First-principles data

oxygen vacancy with incorporated hydrogen near the interface between amorphous HfO2 and the amorphous Al2O3 beneath it, at a depth of 0.1 Å in amorphous Al2O3 from interface 1 by HSE06 hybrid DFT (remark: one site in one model; shallow levels aren't counted; the passivant doesn't stay bonded at the defect; the defect moves or rebonds away from this site; its depth differs with its charge) -> stable charge state at the VBM of amorphous HfO2 4 e
oxygen vacancy with incorporated nitrogen near the interface between amorphous HfO2 and the amorphous SiO2 beneath it, at a depth of 2.0 Å in amorphous HfO2 from interface 1 by HSE06 hybrid DFT (remark: one site in one model; shallow levels aren't counted; the passivant doesn't stay bonded at the defect; the defect moves or rebonds away from this site; a nearby site is lower; a lower state of another sort isn't counted; includes a wider rearrangement of the stack; a more oxidized form may be more stable) -> stable charge state at the VBM of amorphous HfO2 5 e, defect charge state with the Fermi level at the conduction band edge of amorphous HfO2 -1 e